DFT results

Crystal & Space group & Case & Method & Remark & Result & experiment \\
\hline
LiCo2GaSe4 & I-42m & - & SCAN+rVV10 & doubtful & hole conductivity effective mass (directional harmonic mean) 1.863 m₀ & - \\
Fe$_{2}$CrCSn & P4/mmm, No. 123 & - & PBEsol+DMFT & - & calculated energy gap 0.00 eV & - \\
CuPt-ordered AlInP$_{2}$ & - & -3% isotropic strain within the (0001) plane & PBEsol & without LO-TO splitting & maximum zone-center phonon frequency (no LO-TO splitting) 428 cm⁻¹ & - \\
SnS$_{2}$ & R$\bar{3}$m, No. 166 & - & LDA & - & E$_{f}$ -0.50 eV per atom & SnS2 (P-3m1): formation enthalpy = -167 kJ/mol (298 K) \\
SnCsSbBr$_{6}$ & P312, No. 149 & - & r2SCAN & - & lowest zone-centre optic mode frequency (negative when imaginary) -43.09 cm⁻¹; mean electronic dielectric constant ε$_{∞}$ 3.509; static refractive index n(0) averaged over directions 1.873 & - \\
chalcopyrite SnCdAs$_{2}$ & - & (100) in-plane biaxial strain of -1.5%, no out-of-plane cell relaxation & PET-OMat-S (machine-learned potential) & without LO-TO splitting & maximum zone-center phonon frequency (no LO-TO splitting) 220 cm⁻¹ & - \\
HfRuIrAl & F-43m & - & vdW-DF2 & without LO-TO splitting & maximum zone-center phonon frequency (no LO-TO splitting) 242 cm⁻¹ & - \\
Pt5Ga & Cmmm & - & PET-OMAD-S (machine-learned potential) & - & atomic volume 14.8 A^3/atom & - \\